1. GaInZnO4 [R3m], Pb substituting for Ga, ordered cell, defect charge +1: DFT (PBEsol) (remark: its small supercell probably lowers the symmetry) on-site force constant of Pb (softest direction) 23.6 eV/Å², on-site force constant of Pb (intermediate direction) 23.7 eV/Å², on-site force constant of Pb (stiffest direction) 27.7 eV/Å²
2. monoclinic HfO2, defect pair of Sr substituting for Hf and Zr substituting for Hf, charge -1, spin 1/2, about C1 symmetry, nucleus: Zr with 7 O at 1.94 to 2.29 Å, part of the defect, 3.84 Å from the atom with the most spin: r2SCAN on HSE06 geometries (remark: the isotropic part is numerically unsure by about 3 MHz; the isotropic part lacks core polarization; in a test radical the isotropic part was over 25% off the all-electron value) isotropic ⁹¹Zr hyperfine coupling a 0.13 MHz
3. rhombohedral AlLaO3 [R-3c], defect pair of F substituting for O and a La vacancy defect, charge -2, atom: O with 2 Al at 1.86 to 1.87 Å and 3 La at 2.53 to 2.66 Å, 2.7 Å from the defect: r2SCAN ΔSCF (remark: such values missed their lab check) core-level O 1s binding-energy shift (relative to the perfect crystal) -0.45 eV, initial-state part of the O 1s shift (relative to the perfect crystal) -0.55 eV, final-state (screening) part of the O 1s shift (relative to the perfect crystal) 0.10 eV
4. a-SiO2 (4.1 OH/nm²), those unreacted O-H bonds that were held in place (4 per cell) around the step O-H* + Si2Cl6 → O-Si(SiCl3)Cl2* + HCl (SiCl3 = trichlorosilyl), simulation cell of 1.5 nm²: finite-field PBEsol (remark: not checked against measurements; one small patch, and a learned potential made the glass; each bond is taken as a local mode) summed infrared intensity of their stretches (before the step, field normal to the surface) 33 km/mol
5. AlN, defect pair of S substituting for N and a N vacancy defect, charge -1, spin 1/2, about C1 symmetry, nucleus: S with 4 Al at 2.21 to 2.33 Å, part of the defect, 3.46 Å from the atom with the most spin: hybrid DFT (HSE06) net spin on the atom (in its Voronoi cell) 0.012 electrons, net d spin on the atom (in its PAW sphere) 0.002 electrons
6. silicon dangling bond with one oxygen and two silicon neighbors close to the interface of a HfO2/SiO2 bilayer on Si(001) (model 2), 0.5 Å into the Si from interface 1, the upper (001) face of Si against SiO2, total charge 0, reaction: Si• + HF → Si-F + H: hybrid DFT (HSE06) (remark: one path at one site in one model; the released atom ends up bonded, not free; an end point may not be fully relaxed; not checked against measurements) reverse barrier 2.98 eV
7. cassiterite (SnO2), Zn substituting for Sn, charge +2, spin 2, about C2v symmetry, nucleus: O with 1 Zn at 2.08 Å and 2 Sn at 2.19 Å, 2.9 Å from the atom with the most spin, mean of 2 alike: r2SCAN on HSE06 geometries (remark: a lower, rearranged state exists; in a test radical the isotropic part was over 25% off the all-electron value) isotropic ¹⁷O hyperfine coupling a -21.1 MHz, axial ¹⁷O hyperfine coupling b (A∥ = a + 2b) -24.8 MHz
8. amorphous oxide with a metal composition of In:Ga:Zn = 1:2:1, O atom (bonded to 1 In and 2 Ga; 2.94 Å from the defect) at an O vacancy holding one H (charge -1; as H on metal; the missing O was bonded to 2 Ga and 1 Zn; nearest metals Ga at 1.4 Å, Ga at 2.1 Å, Zn at 2.6 Å, Ga at 2.9 Å and Ga at 3.1 Å): DFT (r2SCAN) (remark: not checked against measurements; a learned potential made the glass; it may ionize in a larger cell; metals trap two of the electrons, and in HSE06 such forms are almost never as stable as charge +1; without the cell's charged background, about 0.2 eV higher per unit of positive charge; with the core hole its sign may differ) initial-state O 1s binding-energy shift (relative to its element's mean in the defect-free film) -0.29 eV, initial-state O 1s binding-energy shift (relative to the same atom without the defect) -0.28 eV
9. Ge(100)(2×1) with 0.5 ML OH and 0.5 ML H paired on each dimer, with OH confined to one side of the row, Al atom (in AlCl2; bonded to 2 Cl, and to 2 O of the surface) of the adsorbed product of the step O-H* + AlCl3 → O-AlCl2* + HCl, adsorption density 0.78 nm⁻²: HSE06 ΔSCF on r2SCAN+rVV10 geometries (remark: its lab check passed, but had no case like this; its calibration, in a metal, may not carry over; the product may have lower forms) core-level Al 2p3/2 binding energy (from the vacuum level of the adsorbate-free surface, calibrated to one measured line) 79.01 eV
10. initially adsorbate-free p(2×2) asymmetric-dimer Si(100) slab with F added at an areal density of 13.5 nm⁻², one impact of a neutral 25 eV He atom, projectile launched perpendicular to the surface, aimed to miss fluorine at height 1.0 Å by 0.72 Å and silicon at depth 0.2 Å by 1.81 Å, 0 K substrate, negative depths lie above the highest host atom: r2SCAN molecular dynamics (remark: one trajectory, not a mean) kinetic energy of the slab (at 0.4 fs) 0.00 eV, kinetic energy of the slab (at 2.2 fs) 0.00 eV, kinetic energy of the slab (at 4.1 fs) 0.00 eV, kinetic energy of the slab (at 6 fs) 0.17 eV, kinetic energy of the slab (at 8.6 fs) 2.42 eV, kinetic energy of the slab (at 10.8 fs) 2.72 eV
11. a-Al2O3/a-InGaZn4O7 stack, Ga atom (bonded to 5 O at 1.88 to 2.02 Å; bonded to the added O; 0.3 Å into the amorphous InGaZn4O7 from the interface) at interstitial O (charge -2; 0.6 Å into the amorphous Al2O3 from the interface) in a stack: hybrid DFT (HSE06) (remark: one small model of the interface; includes a wider rearrangement of the stack) intrinsic-atomic-orbital (IAO) charge of Ga (ground state) 1.07 e
12. Ti2N [P4_2/mnm], Sb substituting for N, rich limits from the elemental reference phases or the onset of spontaneous vacancy formation, neglecting secondary compound phases: DFT (r2SCAN) (remark: not checked against measurements) solution energy (Ti-rich, Sb from bulk Sb) 4.64 eV, solution energy (N-rich, Sb from bulk Sb) 9.04 eV
13. Al2Pt [Fm-3m], freestanding 1.88-nm-thick (110)-oriented thin film, number of atomic layers N = 9: PBEsol + non-self-consistent spin-orbit coupling on rescaled r2SCAN geometries density of states at the Fermi level 0.442 states/(eV atom)
14. wurtzite Al0.67Sc0.33N(0001) film sandwiched between Ta-terminated TaN(111) electrodes under short-circuit conditions, 8 cation planes thick, ordered alloy with zigzag chains of the rarer cation, rock-salt TaN strained to fit the film, abrupt single-domain model, polarized from bottom to top, with one N moved from the film's outermost layer into the electrode at the bottom interface, one per 55 Å², neutral cell: r2SCAN+rVV10 (remark: not checked against measurements; the electrode is strained by up to 5.4%; an electrode reconstructed) energy to move that N into the electrode 1.16 eV, number of electrons that the defect gives the bottom electrode's own atoms (Bader) -0.95, number of electrons that the defect gives the top electrode's own atoms (Bader) 0.05, Bader charge of the moved N -1.69 e, depth of the moved N past the electrode's first metal plane 1.31 Å
15. SiO2 on the polar faces of GaN, N atom (bonded to 3 Ga at 1.87 to 1.94 Å and 1 Ge at 2.03 Å; bonded to the added Ge; 1.6 Å into the GaN from the interface at the Ga face (0001) of GaN) at a Ga dangling bond (backed by three N) with Ge in place of the Ga (charge 0; 0.4 Å into the GaN from the interface at the Ga face (0001) of GaN) in a stack: HSE06 ΔSCF (remark: atoms' shifts narrowly missed their lab check; one small model of the interface) core-level N 1s binding-energy shift (relative to the same atom without the defect) -0.07 eV
16. antiferroelectric ZrPbO3, interstitial Co: r2SCAN with HSE06 band edges (remark: a lower state may be missing; a charge may not be stable; a further charge may be stable) lowest stable charge -3 e
17. β-Si3N4(0001) with 6.0 F and 6.0 NH per nm², etch step (*N)SiF3 + H(g) → *N• + SiHF3(g) (H• breaking the last Si-N back bond, from the Si side; once the site has reacted with 2 HF), 1.50 nm² cell: transition-state theory on rev-vdW-DF2//r2SCAN+rVV10 (remark: r2SCAN+rVV10 missed its lab check on barriers; a lower path may exist; semilocal DFT tends to lower or remove radicals' barriers) log10 of the rate of crossing the barrier in s⁻¹ (from the gas at 1 Torr, per free site, 25 °C) -4.7, log10 of the rate of crossing the barrier in s⁻¹ (from the gas at 1 Torr, per free site, 250 °C) -0.6, log10 of the rate of crossing the barrier in s⁻¹ (from the gas at 1 Torr, per free site, 600 °C) 1.4
18. MgO(100) (clean surface), N atom (in a molecule with no bond to the surface; bonded to 2 C and Hf; one of 3 alike) of intact adsorbed HfCp(NMe2)3, adsorption density 0.71 nm⁻²: r2SCAN+rVV10 bond length N-C 1.46 Å, bond length N-Hf 2.09 Å, height above the adsorbate-free surface's top heavy atom 2.7 Å
19. amorphous In-Ga-Zn oxide (In:Ga:Zn = 1:3:6), H on metal at an O vacancy holding one H (charge -1; with two electrons trapped on metals): LAK on r2SCAN geometries (remark: such values missed their lab check, which had only other elements; a learned potential made the glass; some sites may ionize in a larger cell; some sites aren't minima in HSE06; some sites include a lasting rearrangement of the glass; most sites are probably less stable than at charge +1) size of the quadrupole coupling C_Q of ²H (mean over 31 sites) 0.066 MHz, size of the quadrupole coupling C_Q of ²H (lowest of 31 sites) 0.029 MHz, size of the quadrupole coupling C_Q of ²H (highest of 31 sites) 0.099 MHz, scatter (1σ) of the size of the quadrupole coupling C_Q of ²H (over 31 sites) 0.015 MHz, size of the quadrupole coupling C_Q of ²H (mean over the 7 sites where it's bonded to 1 Ga and 1 Zn) 0.075 MHz, size of the quadrupole coupling C_Q of ²H (mean over the 3 sites where it's bonded to 1 Ga and 2 Zn) 0.049 MHz
20. WN [Pm-3m], S interstitial migration, at the energy minimum S displaces one N atom and sits on its lattice site: PBEsol + harmonic transition-state theory on rescaled r2SCAN geometries and vibrations (remark: not checked against measurements; the lowest interstitial has a host atom off its site, which may take a high barrier to reach; in the undisturbed crystal it would dissolve less, bind to vacancies more strongly and perhaps move faster; one saddle of the network is mostly a move of host atoms, with an assumed prefactor; a lower path may have been missed; most of the impurity would be trapped at vacancies, so a measured diffusivity would be lower) log10 of the diffusivity in m²/s (100 °C) -63.3, log10 of the diffusivity in m²/s (400 °C) -38.2, log10 of the diffusivity in m²/s (800 °C) -26.6, activation energy of diffusion (Arrhenius slope at 400 °C) 4.16 eV, log10 of the diffusion prefactor D0 in m²/s (400 °C) -7.1
21. amorphous In-Ga mixed oxide with a molar In-to-Ga ratio of 1:1, In atom (bonded to 6 O at 2.05 to 2.43 Å) (the lower in coupling of 2 such), undefected host, quenched structure no. 7: DFT (r2SCAN) (remark: such values missed their lab check, which had only other elements; a learned potential made the glass) quadrupole coupling C_Q of ¹¹⁵In -378 MHz, field-gradient asymmetry η 0.41
22. amorphous Ga-Zn oxide (Ga:Zn = 1:2), O atom (bonded to 4 Zn; 3.63 Å from the defect) at an O vacancy holding two H (charge 0; as two H on metals; the missing O was bonded to 4 Zn; nearest metals Zn at 1.6 Å, Zn at 1.8 Å, Zn at 2.3 Å, Zn at 2.6 Å and Zn at 3.4 Å): HSE06 on r2SCAN geometries (remark: such values missed their lab check; a learned potential made the glass) quadrupole coupling C_Q of ¹⁷O 3.06 MHz
23. monoclinic ZrO2, Mn substituting for Zr, M_tot = 3 μ_B at q = 0, M_tot = 4 μ_B at q = -1: hybrid DFT (HSE06) (remark: the host also self-traps holes; such barriers missed their lab check, and real ones can be far lower) classical capture barrier from the configuration-coordinate curves (hole capture at charge -1) 0.11 eV, Marcus capture barrier (hole capture at charge -1) 0.06 eV
24. 4H-SiC [P6_3mc], interstitial As, 4H, charge state 0, 1 unpaired spin, N_d = 1×10²⁰ cm⁻³, directionally averaged: HSE06 (partly with r2SCAN force constants) + T-matrix and Boltzmann transport (remark: the same calculation in r2SCAN missed its lab check; leaves out scattering by the defect's spin or reorientation; from a small supercell, whose images affect the defect strongly) lattice thermal conductivity at 300 K (with only the defect's force-constant change, as if it had no mass) 199 W/(m K)
25. amorphous oxide with a metal composition of In:Ga:Zn = 2:1:3, O atom (bonded to 1 In, 1 Ga and 2 Zn; 2.74 Å from the defect) at an O vacancy (charge +2; the missing O was bonded to 2 In and 1 Zn; nearest metals Zn at 2.4 Å, Zn at 2.6 Å, In at 2.7 Å, In at 3.0 Å and In at 3.1 Å): HSE06 on r2SCAN geometries (remark: such values missed their lab check; a learned potential made the glass) quadrupole coupling C_Q of ¹⁷O -1.90 MHz
26. a-HfAl2O5, reaction Al-O + HCl → Al-Cl + H-O of one molecule with one Al-O bond, one site selected for a low-lying transition state and product, d(Al–O) = 1.8 Å, ∠Al–O–Al = 120° and 131° involving this bond, attacked Al with 4 O neighbors, leaving O with 3 Al: r2SCAN+rVV10 (remark: a learned potential made the glass; other bonds change too; the molecule falls apart with no barrier; includes a lasting rearrangement of the glass) zero-point correction to the reaction energy (from the free gas and the empty glass) 0.17 eV
27. a-Al2O3/a-InGaZnO4 stack, Zn atom (bonded to 4 O at 1.83 to 2.08 Å; 4.0 Å from the defect's centre; 2.4 Å into the amorphous InGaZnO4 from the interface) at C on O's site with added H (charge +7; 4.6 Å into the amorphous InGaZnO4 from the interface) in a stack: r2SCAN ΔSCF on HSE06 geometries (remark: atoms' shifts narrowly missed their lab check; one small model of the interface; includes a wider rearrangement of the stack; an unsure alignment; atoms move off their sites) core-level Zn 2p binding-energy shift (relative to the mean line inside the amorphous InGaZnO4 without the defect) 1.38 eV
28. dissociation of adsorbed RuF5 into adsorbed RuF4 and F on Al-precovered Ru(0001) (13.8 Al atoms per nm²), A = 1.02 nm²: optB88-vdW//rev-vdW-DF2 (remark: the same calculation in rev-vdW-DF2 missed its lab check on clean surfaces' barriers; an adsorbed state may be short-lived; it may split as it lands; further bonds break past the saddle) activation barrier from the adsorbed reactant 0.04 eV
29. PH on Al/Cu-terminated η2-CuAl(001) (axis setting b < c < a): rev-vdW-DF2 (remark: this method missed its lab check) formation energy (against PH3(g) and H2(g)) -1.08 eV
30. amorphous In-Ga oxide (In:Ga = 3:1), In atom (neighbours O at 2.04, 2.15, 2.17, 2.21 and 2.27 Å; nearest metal Ga at 2.97 Å; 2.4 Å from the defect) at an O vacancy (charge +2; the missing O was bonded to 2 In and 1 Ga; nearest metals In at 2.3 Å, Ga at 2.3 Å, In at 2.4 Å, Ga at 3.2 Å and In at 3.4 Å): LAK ΔSCF on r2SCAN geometries (remark: not checked against measurements; a learned potential made the glass; includes a lasting rearrangement of the glass; without the cell's charged background, about 0.2 eV higher per unit of positive charge) core-level In 3d binding-energy shift (relative to its element's mean in the defect-free film) 0.66 eV
31. the reaction Si3H8* → SiH3SiH2* + SiH3* on Si-terminated NbSi2(10-12) precovered with 13.7 Si per nm², 1.53 nm² cell: optB88-vdW//rev-vdW-DF2 (remark: not checked against measurements; the layer has a lower arrangement that the search missed) reaction energy (each species adsorbed separately) -1.11 eV
32. amorphous Ga-Zn mixed oxide with a molar Ga-to-Zn ratio of 5:1, O atom (bonded to 3 Ga; to 3 Ga and 1 Zn without the defect; 2.78 Å from the defect) at an O vacancy (charge +2; the missing O was bonded to 3 Ga; nearest metals Ga at 2.0 Å, Ga at 2.1 Å, Ga at 2.7 Å, Ga at 2.7 Å and Zn at 3.2 Å): HSE06 on r2SCAN geometries (remark: such values missed their lab check; a learned potential made the glass) quadrupole coupling C_Q of ¹⁷O 4.65 MHz